{"formula": "m-hafnium oxide", "case": "Rhᵢ, charge 0, spin 1/2, about C1 symmetry, nucleus: Hf with 7 O at 2.13 to 2.26 Å and 1 Rh at 2.46 Å, 2.46 Å from the atom with the most spin", "xc": "PBEsol on HSE06 geometries", "remark": "hardly checked against measurements for such a metal; this charge is never the stable one; the isotropic part lacks core polarization", "¹⁷⁷Hf Fermi contact hyperfine interaction [MHz]": -10.2, "¹⁷⁷Hf dipolar HFC A_dip (A∥ = A_iso + 2A_dip) [MHz]": -0.66}